First-principles data

Q: What does ωB97M-V/C-PCM//B3LYP-D4 give for aqueous Br$_{2}$ oxidation of Si–H in Si(OSiH$_{3}$)$_{3}$-H, a native-oxide-on-silicon cluster model (3 extra explicit waters, c(etchant) = 1 mol/L, oxidation in one step) (remark: this method missed its lab check)?
A: The effective activation Gibbs energy at 25 °C (maximum rise above the lowest preceding minimum, reactants included) is 67.1 kJ/mol and the log10(k$_{Eyring}$/s⁻¹) per bond at 25 °C with 1 mol/L etchant is 1.0.

Q: What does r2SCAN with a full core hole give for an O atom (neighbours Ga at 1.88 Å (which has 4 O), Zn at 2.01 Å (4 O), Zn at 2.04 Å (4 O), Zn at 2.07 Å (4 O); 3.14 Å from the defect) at an O vacancy (charge +2; the missing O was bonded to 2 Ga and 1 Zn; nearest metals Ga at 3.0 Å, Zn at 3.0 Å, Ga at 3.0 Å, Ga at 3.0 Å and Ga at 3.7 Å) in amorphous gallium-zinc oxide (1:1 Ga:Zn) (remark: such values missed their lab check; a learned potential made the glass; includes a lasting rearrangement of the glass)?
A: The change in oxygen K-edge X-ray absorption onset energy from that of the same atom without the defect is 0.91 eV and the O K-edge absorption centroid shift relative to the same atom without the defect is 0.05 eV.

Task: estimate the rev-vdW-DF2 result for gaseous YC14H19O in the saturated vapor over solid Y2(OtBu)2(C5H5)4 (hypothetical molecular crystal, P21/c, primitive cell containing 2 f.u., structure prototype: the Er analog) (remark: this method missed its lab check on differences between like compounds; melting and decomposition are ignored; this method overstates metal-organics' vapor pressures, on average over tenfold; a very soft mode may overstate the entropy and pressure; this functional's sublimation energies depend on the pseudopotentials).
Answer: vapour-phase mole fraction at the temperature where the vapour pressure reaches 1 Torr 0.98

Q: What does G0W0@ωB97X-D3(BJ)//ωB97X-D3(BJ) give for gaseous TaMeCl2 (name: dichloro(methyl)tantalum) (remark: not checked against measurements; a ground state's spin is unsure)?
A: The ionisation energy of occupied level 7, counted from the highest, degenerate levels grouped is 13.0 eV, the ionisation energy of occupied level 8, counted from the highest, degenerate levels grouped is 14.2 eV, the ionisation energy of occupied level 9, counted from the highest, degenerate levels grouped is 14.2 eV, the ionisation energy of occupied level 10, counted from the highest, degenerate levels grouped is 22.0 eV and the ionisation energy of occupied level 11, counted from the highest, degenerate levels grouped is 24.8 eV.

Task: estimate the PBEsol on r2SCAN geometries result for vacancy-mediated Pt diffusion in NiSi$_{2}$ (space group #225) (substitutional on the Si site, paired with V_Si) (remark: not checked against measurements; a lower, disordered structure isn't counted; an upper bound; activation energies built on it missed their lab check).
Answer: barrier to long-range 3D migration 1.81 eV and highest transition-state energy among the impurity hops, referenced to the ground-state impurity–vacancy complex 0.96 eV

Task: estimate the DD-r2SCAN result for a vacancy of O next to a vacancy of O in alpha-quartz SiO2 (space group P3221) (net spin 1 μB at charge +1 and 0 μB at charge 0, in a metastable form at charge 0) (remark: one charge is never the lowest (negative U)).
Answer: donor level (+/0) above E$_{v}$ 7.14 eV and donor ionization energy (+/0) 3.44 eV

Task: estimate the DFT-r2SCAN result for wurtzite-type AlN with yttrium substituted on 33.3% of the cation sites ((0001) epitaxial film, biaxial strain of 0%, alloy modelled by one Al$_{32}$Y$_{16}$N$_{48}$ SQS, spatially uniform P reversal passing through hexagonal BN-like layers) (remark: not checked against measurements).
Answer: ferroelectric switching barrier 333.4 meV per formula unit and ΔE(reversed − initial), same dopant site occupancy 1.3 meV per formula unit

Q: What does r2SCAN ΔSCF on r2SCAN+rVV10 geometries give for a surface O atom (bonded to H and Zr, and to Ga of the adsorbate; level with the adsorbate-free surface's top heavy atom; one of 2 alike) beside the adsorbed product of the step O-H* + GaMe3 → O-GaMe2* + CH4 on hydroxylated ($\bar{1}$11) surface of monoclinic ZrO$_{2}$ (2.3 terminal OH/nm², 2.3 bridging OH/nm², 2.3 H$_{2}$O/nm²) (adsorption density 0.75 nm⁻²) (remark: its lab check passed, but had no case like this; the product may have lower forms)?
A: The E$_{B}$(O 1s) (adsorbate-free surface E$_{vac}$ = 0, calibrated to one experimental line) is 536.26 eV, the O 1s BE shift from the substrate signal is 1.76 eV, the O 1s core-level shift excluding final-state screening, relative to the same line of the substrate is 0.46 eV and the final-state contribution to the O 1s core-level shift relative to the substrate peak is 1.30 eV.

Q: What does RPBE//r2SCAN+rVV10 give for the reaction Ga(C2H5)3(g) → Ga(C2H5)2* + C2H5* (dissociative adsorption; Ga(C2H5)2 goes to the As atom and C2H5 to the Al atom) at two bonded surface atoms (bare Al and bare As) on unpassivated clean AlAs(110) surface (1.36 nm² supercell) (remark: r2SCAN+rVV10 missed its lab check on barriers; a lower path may exist)?
A: The activation barrier from the adsorbed state is -0.07 eV, the transition-state energy relative to the separated reactants is -0.02 eV, the reverse activation barrier E$_{a}$(rev) is 0.31 eV and the overall energy barrier (largest rise from any state to a later one) is 0.04 eV.

Q: What does DFT-HSE06 give for the P$_{Te}$–H$_{i}$ complex in sphalerite ZnTe (most stable configuration of each charge state) (remark: not checked against measurements)?
A: The lowest principal value of the force dipole tensor at defect charge q = 0 (positive when it dilates the crystal) is -2.1 eV, the P$_{2}$ (q = 0), elastic dipole tensor eigenvalue with P$_{1}$ ≤ P$_{2}$ ≤ P$_{3}$ (positive for expansion) is -2.1 eV and the highest principal component of the elastic dipole tensor, P$_{max}$ (charge state 0, positive for expansion of the host) is 0.9 eV.

Task: estimate the r2SCAN+rVV10 on rescaled PBEsol geometries result for the step along [-12-10] (that of faces tilted towards (0001)) on the (10-11) surface of Co (space group P63/mmc) (unreconstructed, terrace ending in a close pair of planes, one layer high, from the vicinal (20-23) surface with terraces 10.0 Å wide, second lowest-energy edge termination in PBEsol, whose least coordinated atom is Co with 7 neighbours) (remark: this method missed its lab check; a single point with large forces left, so relaxing it would change the energy; depends on the convention for the terraces' area, here their perpendicular projection).
Answer: step energy per repeat unit along the edge 281 meV and step energy per unit length 113.8 meV/Å

Task: estimate the harmonic transition-state theory on r2SCAN+rVV10//rev-vdW-DF2 result for the formation of SiH$_{3}$SiHSiH$_{3}$* and H* from Si$_{3}$H$_{8}$* on the Ni/Si-terminated NiSi(111) slab with PF$_{3}$ preadsorbed at a surface density of 2.6 nm⁻² (supercell area of 1.16 nm²) (remark: the same calculation in rev-vdW-DF2 missed its lab check on clean surfaces' barriers; an adsorbed state may be short-lived).
Answer: log10 of the forward rate constant in s⁻¹ at 200 °C 11.9, log10 of the forward rate constant in s⁻¹ at 300 °C 12.0 and log10 of the forward rate constant in s⁻¹ at 400 °C 12.1

Task: estimate the rev-vdW-DF2//r2SCAN+rVV10 result for the reaction 1/2 F2(g) → F(surface) on initially bare Ru(10-10), after adsorbing 2.2 F per nm² (0.92 nm² cell) (remark: r2SCAN+rVV10 missed its lab check; not fully relaxed; r2SCAN+rVV10's magnetism here may be an artefact).
Answer: integral reaction energy at this coverage, averaged from zero coverage -3.36 eV and incremental reaction energy, averaged from 1.1 per nm² up to this coverage -3.36 eV

Task: estimate the r2SCAN on HSE06 geometries result for the Sr$_{Hf}$–Ta$_{Hf}$ complex in ordered Hf$_{0.5}$Zr$_{0.5}$O$_{2}$ (space group #7) (polar orthorhombic phase, Hf and Zr in alternate (001) planes, charge -2, spin 1/2, about C1 symmetry, nucleus: O with 2 Zr at 2.09 to 2.12 Å, 1 Ta at 2.14 Å and 1 Sr at 2.33 Å, 2.14 Å from the atom with the most spin) (remark: in a test radical the isotropic part was over 25% off the all-electron value).
Answer: ¹⁷O isotropic hyperfine coupling constant -1.94 MHz and ¹⁷O dipolar hyperfine coupling T (A∥ = a$_{iso}$ + 2T) -3.39 MHz

Q: What does ωB97X-D3(BJ) give for the gas-phase protolysis PtF6 + HCl → PtClF5 + HF?
A: The distance between the newly bonded Pt and Cl atoms in the first product is 2.23 Å, the MBO of the newly formed Pt–Cl bond in product 1 is 0.96, the q_Pt (Hirshfeld, product 1) is 0.91 e, the interatomic distance R(H-F) of the newly created bond in the second product is 0.93 Å and the Mayer bond order of the new H-F bond in the second product is 0.97.

Task: estimate the DFT-r2SCAN result for a freestanding 1.22-nm-thick (100)-oriented thin film of PtAl (space group #198) (10 atomic planes, top and bottom both Al/Pt-terminated, each 0.92 Å from the next Al/Pt layer inward as cut, ordered overlayer of 4.2 O adatoms per nm² on the upper surface) (remark: this method missed its lab check on elements' work functions).
Answer: (Φ$_{top}$ + Φ$_{bottom}$)/2 4.88 eV

Q: What does r2SCAN+rVV10 give for polar orthorhombic (Pca21) HfO$_{2}$ with La on 6.25% of the cation sites and compensating vacancies on 1.56% of the O sites (+2% biaxial strain relative to the polar phase's (001) plane, lowest-energy orientation for this phase, one Hf$_{30}$La$_{2}$O$_{63}$ SQS cell)?
A: The cell volume normalized per cation site is 34.46 Å³ and the (σ$_{xx}$ + σ$_{yy}$)/2 with z along the plane normal, tensile positive is 5.2 GPa.

Q: What does RPBE//r2SCAN+rVV10 give for the reaction PH3(g) → PH2* + H* (dissociative adsorption) at the two atoms of one dimer (bare C and bare C) on otherwise H-covered diamond(001)-2×1 (1.01 nm² cell) (remark: not checked against measurements)?
A: The E$_{ads}$ before reaction (negative = bound) is 0.09 eV and the reaction energy relative to the separated reactants is -2.24 eV.

Q: What does r2SCAN ΔSCF give for Ag on Zn's site next to Cl on S's site in zinc-blende ZnS (space group F-43m) (charge 0, atom: S with 3 Zn at 2.28 to 2.30 Å and 1 Ag at 2.44 Å, 2.4 Å from the defect) (remark: such values missed their lab check, which had only other elements)?
A: The S 2p core-level binding energy shift from the defect-free crystal is -0.42 eV, the S 2p initial-state CLS vs. defect-free bulk is -0.42 eV and the core-hole screening component of the sulfur 2p XPS chemical shift vs. the defect-free crystal is 0.00 eV.

Q: What does HSE06 on r2SCAN geometries give for a Zn atom (bonded to 3 O; to 4 O without the defect; 2.47 Å from the defect) at an O vacancy (charge +2; the missing O was bonded to 1 In and 3 Zn; nearest metals Zn at 1.8 Å, In at 2.5 Å, Zn at 2.5 Å, Zn at 2.6 Å and In at 3.3 Å) in amorphous indium-zinc oxide (1:2 In:Zn) (remark: such values missed their lab check; a learned potential made the glass; includes a lasting rearrangement of the glass)?
A: The ⁶⁷Zn quadrupole coupling constant (C_Q) is 52.3 MHz.

Task: estimate the DFT-PBEsol result for the band of the symmetric N-H stretch of weakly hydrogen-bonded NH2 bonded to Si (one mode per cell) at the reacting site after the step N-H* + Hf(NMe2)4 → N-Hf(NMe2)3* + HNMe2 on amorphous Si$_{3}$N$_{4}$ with 4.3 NH$_{2}$/nm² and 4.3 NH/nm² (1.2 nm² surface cell) (remark: such values missed their lab check in r2SCAN+rVV10; one small patch, and a learned potential made the glass; the product may have lower forms).
Answer: harmonic vibrational wavenumber ν̃ 3341 cm⁻¹

Q: What does harmonic transition-state theory on rev-vdW-DF2 give for the splitting of surface-bound AlCl₃ into surface-bound AlCl₂ and Cl on the Al/Ir-terminated (110) face of IrAl already carrying 9.8 adsorbed fluorine atoms per square nanometer (slab area 1.02 × 10⁻¹⁴ cm² per cell) (remark: this method missed its lab check on clean surfaces' barriers; the layer has a lower arrangement that the search missed; the surface itself rearranges; counts from the reactant's rearranged layer; the search may have missed a lower arrangement of the layer; may include a further rebuilding of the surface; any barrier to entering the layer is left out; may be too fast, as any rise to the separated fragments isn't counted)?
A: The log10 of the reactive sticking coefficient at 300 °C, neglecting site blocking by the layer is 0.0.

Task: estimate the DFT-PBEsol result for the band of the Hf-Cl stretch of Cl bonded to Hf (the lower in wavenumber of 2 such; one mode per cell) at the reacting site after the step O-H* + HfCl4 → O-HfCl3* + HCl on Ge(100)-(2×1) surface made up of H–Ge–Ge–OH dimers with all OH groups on one side of the row (1.3 nm² surface cell) (remark: not checked against measurements; the product may have lower forms).
Answer: IR intensity per cell from the dynamic dipole normal to the surface 1.0 km/mol

Q: What does DFT-HSE06 give for Pd$_{i}$ in theta-Al$_{2}$O$_{3}$ (most stable configuration on the diffusion path) (remark: not checked against measurements)?
A: The lowest principal value of the force dipole tensor at defect charge q = 0 (positive when it dilates the crystal) is 14.5 eV, the P$_{2}$ (q = 0), elastic dipole tensor eigenvalue with P$_{1}$ ≤ P$_{2}$ ≤ P$_{3}$ (positive for expansion) is 24.9 eV and the highest principal component of the elastic dipole tensor, P$_{max}$ (charge state 0, positive for expansion of the host) is 26.3 eV.